- platinum at the Σ9 (114)[1-10] symmetric tilt grain boundary in bcc molybdenum, 1 solute atom per 0.84 nm²: r2SCAN meta-GGA (remark: not checked against measurements) free-surface segregation energy from a substitutional site in bulk Mo (negative if bound) (solute at its most stable site on either fracture surface) -1.76 eV